compound & symmetry & system & theory & remark & result \\
\hline
Hf2S2Se4Ti & C2 & - & HSE06 hybrid DFT & doubtful: it includes the strain energy of another functional's geometry & formation energy -1.5 eV atom⁻¹ \\
Ag2CaTe2 & P-3m1 & - & WC & - & bulk modulus K 54 GPa \\
CoGeV & P6_3/mmc & (0001) in-plane biaxial strain of -2.4% & HSE06 hybrid DFT & - & computed band gap Eg 0.0 eV \\
B2 CoGa & Pm-3m & [001], [110] shear strain component = +4.5% & AM05 & - & lowest optical-branch frequency at the BZ center (negative for an imaginary mode) 221.5 1/cm \\